Computed values

Task: estimate the rev-vdW-DF2 result for the band of the antisymmetric Mo-Cl stretch of Cl bonded to Mo (one mode per cell) at the reacting site before the step O-MoCl4* + N2H4 → O-MoCl3(NHNH2)* + HCl (earlier: MoCl5 binds at O-H and loses Cl as HCl) on alpha-cristobalite SiO₂ (101) surface carrying 4.9 × 10¹⁴ single silanols/cm² (simulation cell of 1.6 nm²) (remark: such values missed their lab check in r2SCAN+rVV10).
Answer: harmonic wavenumber 421 cm-1